Simulation summary

At the r2SCAN+D3(BJ)-ATM level, Mg$_2$Sc$_2$S$_2$Se$_3$ (P$\bar{3}$m1) shows a formation energy of -1.66 eV/atom. According to DFT-PBEsol, CsRb2AsF6 (R3) has a formation energy of -2.52 eV/atom. According to DFT-r2SCAN, HfZr$_3$STe$_7$ (P3m1) (remark: doubtful: it includes the strain energy of another functional's geometry) has a formation energy of -1.14 eV/atom. According to DFT-HSE06, HfPtCuZn (F$\bar{4}$3m) has a formation energy of -0.63 eV/atom. According to DFT (LDA), MgSn$_2$ (R32) has a formation energy of 0.03 eV/atom. According to DFT (LDA), LaTe2 (C2/m) has a formation energy of -1.25 eV/atom. According to DFT-PBEsol, BaCaPdO$_4$ (P2/m) has a formation energy of -1.91 eV/atom. According to r2SCAN+SOC, K2PbBiSb (Ima2) has a formation energy of -0.36 eV/atom. At the PET-MAD-S 1.6+D3(BJ) (machine-learned potential) level, LaSc2H3At6 (Cm) shows a formation energy of -1.14 eV/atom. According to DFT-r2SCAN, GaAl$_3$P$_3$Sb (R3m) has a formation energy of -0.52 eV/atom. At the DFT-r2SCAN level, LuNa2GaS4 (I-4) shows a formation energy of -1.48 eV/atom. According to SevenNet-0 (machine-learned potential), Cu2ZnSiSe4 (I-42m) has a formation energy of -0.41 eV/atom. At the BEEF-vdW level, HfTi$_2$Pt$_4$Bi$_4$ (I$\bar{4}$2m) (remark: doubtful: it includes the strain energy of another functional's geometry) shows a formation energy of -0.44 eV/atom. At the DFT-PBEsol level, Be$_3$ZnSe$_3$Te (Pm) shows a formation energy of -0.59 eV/atom. At the optB88-vdW level, CdSnSeTe (P3m1) (remark: doubtful: it includes the strain energy of another functional's geometry) shows a formation energy of -0.28 eV/atom. According to revTPSS, chalcopyrite CdSnSb$_2$ (remark: doubtful: it includes the strain energy of another functional's geometry) has a formation energy of 0.03 eV/atom.